Calculated properties

pyrite-type RuO2, (001) surface, d_slab = 7.2 Å by RPBE (remark: doubtful: it includes the strain energy of another functional's geometry) → E_surf 1.3 J/m^2
In5As3Sb2 in R3m, (11-20) surface, 4.4 Å film by DFT (PBEsol) → E_surf 0.4 J/m^2
Fe3Ni2 in C2/m, (001) surface, d_slab = 11.0 Å by EAM (force field) → E_surf 1.9 J/m^2
Al2Si2O7 in C2/c, (001) surface, d_slab = 8.8 Å by optB88-vdW (remark: doubtful: it includes the strain energy of another functional's geometry) → E_surf 1.6 J/m^2
InGaPAs in R3m, (11-20) surface, d_slab = 6.1 Å by DFT-LDA → E_surf 0.7 J/m^2
TiSnS4 in Imma, (110) surface, d_slab = 5.1 Å by r2SCAN meta-GGA (remark: doubtful: it includes the strain energy of another functional's geometry) → E_surf 0.3 J/m^2
AuCuSnBi in P3m1, (11-20) surface, d_slab = 4.4 Å by PET-OMat-S (machine-learned potential) → E_surf 0.5 J/m^2
Mg2SnZn3S3Se3 in P31m, (10-10) surface, d_slab = 12.1 Å by PET-OMat-S+D3(BJ) (machine-learned potential) → E_surf 0.4 J/m^2
α-MoGe2, (010) surface, d_slab = 3.5 Å by r2SCAN meta-GGA (remark: doubtful: it includes the strain energy of another functional's geometry) → E_surf 1.7 J/m^2
rock salt ZrN, (001) surface, d_slab = 6.9 Å by DFT (PBEsol) (remark: doubtful: it includes the strain energy of another functional's geometry) → E_surf 1.6 J/m^2
KAlF4 in I-4m2, (100) surface, d_slab = 11.0 Å by DFT-LDA (remark: doubtful: it includes the strain energy of another functional's geometry) → E_surf 0.2 J/m^2
HfZr2CN2 in I4mm, (110) surface, d_slab = 6.9 Å by DFT (PBE) → E_surf 1.4 J/m^2